DFT results

AgMg2GaS4 [Pmn2_1], Li replacing Ag, sublattice concentration 1/4 | PBEsol | substitution energy -2.03 eV
Ga3Al2As5 [Cm], Zn replacing Ga (site 1 of 3), sublattice concentration 1/9 | SevenNet-l3i5 (machine-learned potential) | substitution energy 0.27 eV
Fe (iron) [Fm-3m], substitutional Ni atom, sublattice concentration 1/27 | PBEsol (remark: doubtful) | substitution energy 0.10 eV
ScGe2SbTe5 [P3m1], Sn substituting for Sb, 1 in 4 | LDA (remark: doubtful: it includes the strain energy of another functional's geometry) | substitution energy -0.34 eV